crystal, space group, case, theory, remark, result
a-InGaZnO4 model prepared by cooling at 270 K/ps, -, "O atom (bonded to 2 In and 2 Zn; 3.50 Å from the defect) at an O vacancy holding one H (charge +1; as H on metal; the missing O was bonded to 1 In and 3 Zn; nearest metals Zn at 1.9 Å, Zn at 2.3 Å, In at 2.6 Å, Zn at 2.9 Å and Ga at 3.2 Å)", r²SCAN, "not checked against measurements; a learned potential made the glass; includes a lasting rearrangement of the glass; without the cell's charged background, about 0.2 eV higher per unit of positive charge; with the core hole its sign may differ", initial-state contribution to the O 1s binding energy shift from the average over O atoms in the defect-free film -0.81 eV; initial-state chemical shift of the O 1s XPS binding energy from the same atom's defect-free value -0.28 eV
"aqueous conversion of [VO(C2H3O2)(OH)2(H2O)] (distorted octahedral, singlet, ligand bound by 2 carboxyl O) to [VO2(C2H3O2)(H2O)] (trigonal bipyramidal, singlet, ligand bound by 2 carboxyl O)", -, "balanced by liquid water; ligand, in any protonation state: acetate", ωB97M-V/SMD//B3LYP-D4 with no outer waters, not checked against measurements, ΔG° at 25 °C 3.2 kJ/mol
gas-phase dissociative ionization e⁻ + InMe(AsH3) → InMe⁺ + AsH3 + 2 e⁻, -, -, CCSD(T)//ωB97X-D3(BJ), not checked against measurements, thermochemical threshold at 0 K 7.52 eV
Sr-for-Zr substitution at the (010)-plane 180° ferroelectric domain wall in o-phase (Pca2_1) ZrO2, -, "DW type: tetragonal pattern conserved with no polar-layer offset, charge: -2, defect position in nonpolar parent cell: (0, 0, 0), DW area per defect: 54 Å², DW motion: O stays in its cation tetrahedron", PBEsol on r2SCAN+rVV10 geometries, not checked against measurements, "barrier to domain-wall motion in the defect-free reference, same wall area 0.098 eV"
Sr-site-substituted SrTiO3 in the perovskite structure (4 Ba per 8 f.u.), -, "one quasi-random cell, (001) film at -3% biaxial strain, space group P42mc", r2SCAN+rVV10, not checked against measurements; for one orientation of the dopants, Ba effective coordination number 11.8; greatest distance of any Ba atom from its ideal site 0.15 Å; average Ti–ligand bond length 1.910 Å; length of the shortest bond to any titanium atom 1.823 Å; Ti effective coordination number 5.1; greatest distance of any Ti atom from its ideal site 0.23 Å
Y in place of Hf paired with a vacancy of O at the 180° domain wall on (010) in polar orthorhombic (Pca21) HfO2, -, "with the tetragonal pattern kept and the polar layers in register, charge +1, defect at (0, 0, 0) and (0.25, -0.25, 0.25) of the non-polar parent's cell, 3-fold O site, one defect per 53 Å² of wall, wall moving with oxygen staying in its cation tetrahedron", HSE06 on r2SCAN+rVV10 geometries, "not checked against measurements; the wall slides freely from some places; uncorrected for its images' field, which can attract the wall", "overall barrier to wall passage through the defect, lower-barrier direction 0.695 eV; highest overall energy barrier for domain-wall motion past the defect in the harder direction 0.812 eV"
Au(111) with adsorbed TiCl4 and no other surface species or termination layer, -, "adsorbed as the whole molecule, 0.86 per square nanometre", r2SCAN+rVV10, the real surface's reconstruction is left out, "Q_Bader(adsorbate), net -0.06 e; change in surface work function due to the adsorbate -0.20 eV"
O2 on the (211) surface of iridium, -, -, optB88-vdW//rev-vdW-DF2, the same calculation in rev-vdW-DF2 missed its lab check on binding energies, adsorption free energy in the harmonic approximation at 200 °C and 10 Pa -1.37 eV; adsorption free energy in the harmonic approximation at 300 °C and 10 Pa -1.12 eV; adsorption free energy in the harmonic approximation at 400 °C and 10 Pa -0.88 eV
Co at the (11-22)[1-100] symmetric tilt grain boundary in hcp Ru, -, one solute atom per 0.95 nm², RPBE, only its sign in r2SCAN was checked against measurements, "solute-induced change in the work of separation per solute atom in the Rice-Wang model, lowest-energy site on either fracture surface (negative = embrittling) -0.32 eV"
hydroxylated (0001) surface of wurtzite ZnO with 5.6 bridging OH groups per nm², -, "O atom (bonded to H and C, and to Zn of the surface; donating an H bond to O) of intact adsorbed MeOH, areal coverage of 0.92 per square nanometer", HSE06 ΔSCF on r2SCAN+rVV10 geometries, not checked against measurements; the slab has an unscreened polarization field; a bond of the surface opens, O 1s XPS chemical shift referenced to gaseous methanol (O bonded to H and C) -3.08 eV
rutile GeO2, P42/mnm, "vacancy of Ge next to interstitial H, charge -2, spin 1/2, about Cs symmetry, nucleus: Ge with 6 O at 1.78 to 1.95 Å, 3.37 Å from the atom with the most spin, mean of 2 alike", DD-PBE0 on HSE06 geometries, -, ⁷³Ge quadrupolar coupling constant 44.7 MHz; ∫(ρ↑ − ρ↓) dV over the atom's Voronoi cell -0.001 electrons
gaseous Hf(CH3CH2NCH3)3(OSiH3), -, -, ωB97X-D3(BJ), -, dipole moment 1.29 D
gas-phase dissociative ionization e⁻ + IrCp(N2) → Ir(N2)⁺ + Cp + 2 e⁻, -, -, PBE0-D3(BJ)//ωB97X-D3(BJ), not checked against measurements, thermochemical threshold at 0 K 11.83 eV
loss of one H atom from surface-bound Ti(CH3CH(CH2)CH3)(CH3)Cl2 yielding Ti(CH3C(CH2)CH3)(CH3)Cl2 and H adsorbates on aluminum-terminated Al3Ti(110), -, -, r2SCAN+rVV10//rev-vdW-DF2, this method puts whole depositions too far uphill, "surface reaction energy ΔE, each adsorbate in its own cell 0.44 eV"
MoOCl4/RuO2(110) adsorption system with a bare substrate, -, "adsorbed as the whole molecule, 0.85 per square nanometre", r2SCAN+rVV10, "the slab's magnetism is unchecked; the slab's magnetism is probably much exaggerated; at best metastable, as a reacted form is lower in r2SCAN+rVV10", d_min(Cl_ads-Ru_surf) 2.40 Å; d_min(O_ads-Ru_surf) 2.03 Å; largest change in Mo-Cl bond length on adsorption 0.273 Å; largest change in Mo-O bond length on adsorption 0.061 Å
the gas-phase dissociative electron attachment e⁻ + AsClBr2 → AsBr2⁻ + Cl, -, -, CCSD(T)//ωB97X-D3(BJ), not checked against measurements; a ground state's spin is unsure, thermochemical threshold at 0 K 1.11 eV